Simulation summary

We ran r2SCAN meta-GGA on In₂CuPS₂ [I4̄m2] and found that its pressure derivative of the band gap is 44.6 meV/GPa, its calculated V(dE_g/dV) is -3.17 eV, its calculated V(∂Eg^dir/∂V) is -3.17 eV and its bulk modulus under hydrostatic loading is 71.1 GPa.

When vanadinite (V₃Pb₅O₁₂Cl) is calculated with r2SCAN meta-GGA, the pressure derivative of the band gap is -61.7 meV/GPa, the calculated V(dE_g/dV) is 3.04 eV, the calculated V(∂Eg^dir/∂V) is 3.91 eV and the bulk modulus under hydrostatic loading is 49.2 GPa.